When RuInNiLaO6 [No. 129] is calculated with r2SCAN+U (remark: the magnetic order is undecided), the net moment is 0.00 μB/atom. When Ni2TeS2 [No. 2] is calculated with r2SCAN+rVV10, the net moment is 0.01 μB/atom. We ran r2SCAN+rVV10 on SbTe3 [No. 166] and found that its net moment is 0.00 μB/atom. When CoCa2O4 [No. 14] is calculated with HSE06 hybrid DFT, the net moment is 0.00 μB/atom. When Li2MnGaN4 [I-4] is calculated with r2SCANh, the net moment is 0.00 μB/atom. We ran r2SCAN meta-GGA on Th2ScN3Se [No. 160] and found that its net moment is 0.00 μB/atom. We ran DFT (PBEsol) on MnMoGe [No. 62] and found that its net moment is 0.00 μB/atom. When CaCO3·5H2O [Cc] is calculated with r2SCAN+rVV10, the net moment is 0.00 μB/atom. When PtNi4Co3 [No. 38] is calculated with r2SCAN meta-GGA, the net moment is 1.18 μB/atom. We ran r2SCAN+rVV10 on Ge3As2Se3 [No. 3] and found that its net moment is 0.00 μB/atom. When Sn2Ir11RhSc2B2 [No. 123] is calculated with r2SCAN meta-GGA, the net moment is 0.00 μB/atom. When BiInLi2 [No. 225] is calculated with r2SCAN+rVV10, the net moment is 0.00 μB/atom.